At the rev-vdW-DF2 level, the reaction Rh(CH2CHCH2)3(g) + 9 O2(g) → Rh(s) + 9 CO2(g) + 15/2 H2(g) (remark: this method missed its lab check, putting depositions too far uphill) shows a reaction energy from total electronic energies of -36.24 eV, a ΔG at 200 °C with each gas at 1 bar of -40.72 eV, a ΔG at 300 °C with each gas at 1 bar of -41.43 eV and a ΔG at 400 °C with each gas at 1 bar of -42.17 eV.
According to r²SCAN+rVV10//rev-vdW-DF2, the reaction Ni(iPr-dad)2(g) + 3 SiH2I2(g) → NiSi2(s) + 2 CH3CN(g) + SiI2(g) + 5 C2H2(g) + 2 HCN(g) + 8 H2(g) + 4 HI(g) (iPr-dad: 1,4-diisopropyl-1,4-diazabutadiene) (remark: this method missed its lab check, putting depositions too far uphill) has a reaction energy from total electronic energies of 24.47 eV, a ΔG at 200 °C with each gas at 1 bar of 9.35 eV, a ΔG at 300 °C with each gas at 1 bar of 6.74 eV and a ΔG at 400 °C with each gas at 1 bar of 4.09 eV.
According to optB88-vdW//rev-vdW-DF2, the reaction Sc(N(CH3)2)3(g) + 3 [Al(CH3)2Cl]2(g) + 3 H2(g) → Al3Sc(s) + 3 Al(CH3)Cl2(g) + 3 HCN(g) + 12 CH4(g) (remark: this method missed its lab check, putting depositions too far uphill) has a reaction energy from total electronic energies of 1.88 eV, a ΔG at 200 °C with each gas at 1 bar of -5.20 eV, a ΔG at 300 °C with each gas at 1 bar of -6.63 eV and a ΔG at 400 °C with each gas at 1 bar of -8.02 eV.
At the rev-vdW-DF2 level, the formation of solid NiSi from gaseous Ni(PF₃)₄ and SiH₄ with release of 4 PF₃(g) and 2 H₂(g) (remark: this method missed its lab check, putting depositions too far uphill) shows a reaction energy from total electronic energies of 0.70 eV, a ΔG at 200 °C with each gas at 1 bar of -2.32 eV, a ΔG at 300 °C with each gas at 1 bar of -2.88 eV and a ΔG at 400 °C with each gas at 1 bar of -3.44 eV.
At the RPBE//rev-vdW-DF2 level, the reaction Ni(iPr-dad)2(g) + 6 Al(CH3)2Cl(g) → NiAl3(s) + 3 Al(CH3)Cl2(g) + 6 CH3CCH(g) + 3/2 C2H2(g) + 4 HCN(g) + 14 H2(g) (iPr-dad: 1,4-diisopropyl-1,4-diazabutadiene) (remark: this method missed its lab check, putting depositions too far uphill) shows a reaction energy from total electronic energies of 22.56 eV, a ΔG at 200 °C with each gas at 1 bar of 5.32 eV, a ΔG at 300 °C with each gas at 1 bar of 2.43 eV and a ΔG at 400 °C with each gas at 1 bar of -0.47 eV.
According to RPBE//rev-vdW-DF2, the reaction NH3(g) → 3/2 H2(g) + 1/2 N2(g) (remark: not checked against measurements) has a reaction energy from total electronic energies of 0.80 eV, a ΔG at 200 °C with each gas at 1 bar of -0.05 eV, a ΔG at 300 °C with each gas at 1 bar of -0.16 eV and a ΔG at 400 °C with each gas at 1 bar of -0.28 eV.
According to optB88-vdW//rev-vdW-DF2, the reaction Co(iPr-dad)2(g) + 2 SiH2Cl2(g) → CoSi2(s) + 2 CH3CN(g) + 5 C2H2(g) + 2 HCN(g) + 7 H2(g) + 4 HCl(g) (iPr-dad: 1,4-diisopropyl-1,4-diazabutadiene) (remark: this method missed its lab check, putting depositions too far uphill) has a reaction energy from total electronic energies of 21.13 eV, a ΔG at 200 °C with each gas at 1 bar of 6.96 eV, a ΔG at 300 °C with each gas at 1 bar of 4.49 eV and a ΔG at 400 °C with each gas at 1 bar of 2.01 eV.
According to rev-vdW-DF2, the overall reaction NbI₅(g) + (13/2) SiH₂I₂(g) = NbSi₂(s) + (9/2) SiI₄(g) + (13/2) H₂(g) (remark: this method missed its lab check, putting depositions too far uphill) has a reaction energy from total electronic energies of -2.06 eV, a ΔG at 200 °C with each gas at 1 bar of -3.36 eV, a ΔG at 300 °C with each gas at 1 bar of -3.58 eV and a ΔG at 400 °C with each gas at 1 bar of -3.82 eV.
At the r²SCAN+rVV10//rev-vdW-DF2 level, the reaction 12 TiAl(s) + Al(CH3)2Cl(g) → 13/2 TiAl2(s) + 1/2 TiCl2(s) + 3 TiH2(s) + 2 TiC(s) (remark: this method missed its lab check, putting depositions too far uphill) shows a reaction energy from total electronic energies of -7.45 eV, a ΔG at 200 °C with each gas at 1 bar of -6.08 eV, a ΔG at 300 °C with each gas at 1 bar of -5.72 eV and a ΔG at 400 °C with each gas at 1 bar of -5.37 eV.
At the rev-vdW-DF2 level, the reaction 2 Ni(Me-amd)2(g) + SiH4(g) → Ni2Si(s) + 4 CH3CHNCH3(g) + 4 HCN(g) + 4 H2(g) (Me-amd: N,N'-dimethylacetamidinate) (remark: this method missed its lab check, putting depositions too far uphill) shows a reaction energy from total electronic energies of 3.97 eV, a ΔG at 200 °C with each gas at 1 bar of -3.22 eV, a ΔG at 300 °C with each gas at 1 bar of -4.50 eV and a ΔG at 400 °C with each gas at 1 bar of -5.78 eV.
At the r²SCAN+rVV10//rev-vdW-DF2 level, the reaction 2 RuCl4(g) + 7 [Al(CH3)2Cl]2(g) → Ru2Al3(s) + 11 Al(CH3)Cl2(g) + 17 CH3(g) (remark: this method missed its lab check, putting depositions too far uphill) shows a reaction energy from total electronic energies of 22.28 eV, a ΔG at 200 °C with each gas at 1 bar of 6.71 eV, a ΔG at 300 °C with each gas at 1 bar of 3.89 eV and a ΔG at 400 °C with each gas at 1 bar of 1.10 eV.
At the rev-vdW-DF2 level, the reaction 13/15 Al3Ta(s) + TaF5(g) → 14/15 Ta2Al(s) + 5/3 AlF3(s) (remark: this method missed its lab check, putting depositions too far uphill) shows a reaction energy from total electronic energies of -5.19 eV, a ΔG at 200 °C with each gas at 1 bar of -3.97 eV, a ΔG at 300 °C with each gas at 1 bar of -3.73 eV and a ΔG at 400 °C with each gas at 1 bar of -3.49 eV.
According to optB88-vdW//rev-vdW-DF2, the overall reaction TiCl₄(g) + 4 SiH₂I₂(g) = TiSi₂(s) + 2 SiI₂(g) + 4 HCl(g) + 4 HI(g) (remark: this method missed its lab check, putting depositions too far uphill) has a reaction energy from total electronic energies of 8.59 eV, a ΔG at 200 °C with each gas at 1 bar of 5.24 eV, a ΔG at 300 °C with each gas at 1 bar of 4.60 eV and a ΔG at 400 °C with each gas at 1 bar of 3.96 eV.
At the r²SCAN+rVV10//rev-vdW-DF2 level, the reaction 3/2 [RhCl(PF3)2]2(g) + 11/4 Si2H6(g) → Rh3Si4(s) + 6 PF3(g) + 3/2 SiCl2(g) + 33/4 H2(g) (remark: this method missed its lab check, putting depositions too far uphill) shows a reaction energy from total electronic energies of -1.22 eV, a ΔG at 200 °C with each gas at 1 bar of -9.20 eV, a ΔG at 300 °C with each gas at 1 bar of -10.69 eV and a ΔG at 400 °C with each gas at 1 bar of -12.17 eV.
According to r²SCAN+rVV10//rev-vdW-DF2, the reaction Ir(acac)(CO)2(g) + 3/2 O2(g) → Ir(s) + 7 CO(g) + 7/2 H2(g) (acac: acetylacetonate) (remark: this method missed its lab check, putting depositions too far uphill) has a reaction energy from total electronic energies of 3.04 eV, a ΔG at 200 °C with each gas at 1 bar of -3.48 eV, a ΔG at 300 °C with each gas at 1 bar of -4.62 eV and a ΔG at 400 °C with each gas at 1 bar of -5.76 eV.
At the optB88-vdW//rev-vdW-DF2 level, the reaction Mo(N(CH3)2)4(g) + 8/3 AlH3(N(CH3)3)(g) → Mo(s) + 8/3 AlH2(N(CH3)2)(g) + 8/3 N(CH3)3(g) + HN(CH3)2(g) + 1/2 H2(g) + 1/6 N2(g) + 2/3 CH4(g) (remark: this method missed its lab check, putting depositions too far uphill) shows a reaction energy from total electronic energies of -0.35 eV, a ΔG at 200 °C with each gas at 1 bar of -3.26 eV, a ΔG at 300 °C with each gas at 1 bar of -3.84 eV and a ΔG at 400 °C with each gas at 1 bar of -4.42 eV.